Calculated properties

Ga3S2Se, nanosheet by HSE06 hybrid DFT -> calculated widest gap near the Fermi level 3.128 eV, calculated gap between filled and empty levels 3.128 eV
cubic Al4Cr3Mn4Mo4W (P-43m) by DFT (PBEsol) -> bulk modulus 220 GPa
monoclinic Hf3S2SeTaTe5 (Pm) by r²SCAN+D3(BJ) -> bulk modulus 29 GPa
monoclinic Mg2CdZnSe4 (magnesium cadmium zinc selenide) (Cm), neutral vacancy on the selenium sublattice (next to 1 Cd, 2 Mg and 1 Zn), 32-atom supercell, referenced to the pure elements by DFT-LDA (remark: doubtful: it includes the strain energy of another functional's geometry) -> formation energy 3.50 eV
SrGd2Al2O7 (I4/mmm) by DFT (PBEsol) -> lattice constant a 3.703 Å, lattice constant c 19.58 Å [measured: a = 3.707, c = 19.8 Å (Sr3Ti2O7 type, powder)]
4H hexagonal metallic silver, bismuth at a substitutional site (site 1 of 2), on 1 of 48 sublattice sites by r²SCAN+SOC (remark: doubtful: it includes the strain energy of another functional's geometry) -> substitution energy 0.67 eV
tetragonal Sr-Ca compound Sr2Ca (1 1 0) (I4/mmm), 11.6 Å slab by r2SCAN meta-GGA -> surface energy 0.39 J/m2
monoclinic Se2SnTe2Ti (P2/m), nanosheet, 1-layer by rVV10 -> formation energy -0.38 eV/atom
monoclinic Sn3Ge13 (tin germanide) (Cm), neutral vacancy on the tin sublattice (site 3 of 3), calculated in a cell of 48 atoms by DFT-LDA (remark: doubtful: a label or description may not fit the structure that was computed) -> density of states within about 0.4 eV of the Fermi level 0.165 states/eV per atom
Sc4Pt3Ge (Pmm2) by DFT (PBEsol) -> density of states within about 0.4 eV of the Fermi level 0.672 states/eV per atom
InGa3PBi3 (Amm2) by PET-OMat-S (machine-learned potential) -> volume 31.7 Å³/atom
MnZnSnO4 (Imma) by DFT-LDA -> density of states within about 0.4 eV of the Fermi level 0.202 states/eV per atom, largest spin moment on one atom 4.235 μB